Calculated properties

With DFT-r2SCAN, we obtain for tetragonal LiAgCu<sub>2</sub>Cl<sub>4</sub> in I-42m a formation energy of -0.94 eV/atom.

Calculations on triclinic K<sub>4</sub>Na<sub>2</sub>Pd(HIO<sub>6</sub>)<sub>2</sub>·8H<sub>2</sub>O in P-1 with DFT-r2SCAN yield an elastic constant (C44) of 13.3 GPa, an elastic constant (C55) of 4.7 GPa, an elastic constant (C66) of 16.1 GPa, an elastic constant (C14) of -1.6 GPa, an elastic constant (C15) of 1.7 GPa and an elastic constant (C16) of -0.1 GPa.

Calculations on HfSbS in C2/m with DFT-r2SCAN yield an interband ε2 (0.5 eV) of 24, an interband ε2 (0.75 eV) of 12, an interband ε2 (1 eV) of 13, an interband ε2 (1.25 eV) of 12, an interband ε2 (1.5 eV) of 11 and an interband ε2 (2 eV) of 16.

With DFT-r2SCAN, we obtain for tetragonal YAl<sub>2</sub>Sn in P4/mmm a volume of 21.3 Å³/atom.

Calculations on orthorhombic TaCoAs in Pnma with DFT-r2SCAN yield an electrons per atom (filled shells, Ta 5d) of 4.3, a band centre from the Fermi level (filled shells, Ta 5d) of -3.35 eV, an electrons per atom (filled shells, Co 3d) of 8.0, a band centre from the Fermi level (filled shells, Co 3d) of -2.30 eV, an electrons per atom (filled shells, As 4s) of 1.4 and a band centre from the Fermi level (filled shells, As 4s) of -13.48 eV.

Calculations on CdSnVF6 in P-31c with r²SCAN+U yield a mean spins with what they induce (V) of 3 μB.

With DFT-r2SCAN, we obtain for Mg4Sc3Si8O24 in P2 a resistivity times mean free path along worst axis of 624 ×10⁻¹⁶ Ω m² and a spin polarisation of current of -75 %.

Calculations on monoclinic Bi<sub>3</sub>InS<sub>6</sub> in P2<sub>1</sub>/m with r²SCAN+rVV10 yield a hole mass (along b) of 0.38 m_e, a hole mass (along c) of 0.44 m_e and a hole mass (normal to the bc plane) of 2.8 m_e.